First-principles data

## HfNbZn2 (P4/mmm), Ti substituting for Hf, 1 in 8
DFT (r2SCAN) results
substitution energy: -0.07 eV